First-principles data

We ran r²SCAN on CuGe13Si17P (Pm) and found that its plasma frequency is 1.32 eV, its root-mean-square Fermi velocity is 4.00 ×10⁵ m/s, its resistivity–mean free path product (ρλ) is 128 ×10⁻¹⁶ Ω m², its min. plasma freq. is 0.19 eV, its largest principal plasma frequency is 2.10 eV and its product of resistivity and electron mean free path along the most favourable axis is 54.7 ×10⁻¹⁶ Ω m².
When La2Pd2Te (P4/mbm) is calculated with r2SCAN+rVV10, the optical absorption per unit volume of a small spherical particle in water between 400 and 700 nm is 16 μm²/μm³ and the optical absorption per unit volume of a small spherical particle in water between 700 and 1350 nm is 5.5 μm²/μm³.
When Fe3(SO4)4·2H2O (P2_1/c) is calculated with r2SCAN+U, the stiffness matrix element C44 is 40.8 GPa, the stiffness matrix element C55 is 47.8 GPa, the stiffness matrix element C66 is 36.6 GPa, the stiffness matrix element C15 is 8.7 GPa, the stiffness matrix element C25 is 6.2 GPa and the stiffness matrix element C35 is 6.3 GPa.
We ran r²SCAN on Sc4CoRh2Au (R-3m) and found that its product of resistivity and electron mean free path along the least favourable axis is 25.5 ×10⁻¹⁶ Ω m².
When Ba2CrUO6 (Fm-3m) is calculated with r2SCAN+U, the volume per atom is 14.4 Å³ per atom.
We ran r2SCAN + SOC on Cs2CaGeI6 (P4/mmm) and found that its VB spin splitting is 0.00 meV, its k-linear spin-splitting coefficient of the valence band is 0.00 eV Å, its conduction-band spin splitting is 0.00 meV and its conduction band spin splitting parameter αc is 0.00 eV Å.
When ZrTiCu2 (Fm-3m) is calculated with r²SCAN, the zirconium 4d density of states at the Fermi energy per eV per zirconium atom is 0.71, the titanium 3d density of states at the Fermi energy per eV per titanium atom is 0.57 and the copper 3d density of states at the Fermi energy per eV per copper atom is 0.095.
We ran r²SCAN on SrGeV2O8 (C2/c) and found that its ∂Eg/∂p is 24.3 meV/GPa, its calculated band gap volume deformation potential is -1.60 eV, its calculated direct band gap deformation potential ∂Eg,dir/∂ln V is -1.03 eV and its bulk modulus under hydrostatic loading is 66.1 GPa.
When K3LiIrO4 (C2/c) is calculated with r²SCAN, the maximum sphere-projected spin moment is 1.18 μ_B and the energy difference E_non-AM − EAM between the most stable non-altermagnetic and altermagnetic orders is -0.8 meV per magnetic atom.
We ran r²SCAN on MoFeIr6 (P4/mmm) and found that its average Bader charge of Mo is 1.26 e, its average Bader charge of Fe is 0.93 e and its average Bader charge of Ir is -0.36 e.
We ran r2SCAN shifted to the HSE06 gap + SOC on KLuTe2 (R-3m) and found that its ordinary index no at 589 nm (E ⊥ c) is 2.84 and its n (E ∥ c, λ = 589 nm) is 2.55.
We ran r2SCAN+U on MgV2O4 (P1) and found that its electron DOS effective mass is 7.7 m0, its effective conduction band density of states (300 K) is 5.3e+20 per cm³, its E(next same-spin CB) − E(lowest CB) is 0.03 eV, its energy offset to the CBM of the other spin channel is 0.01 eV, its mh* is 11 m0 and its density of states effective mass of holes is 4.3 m0.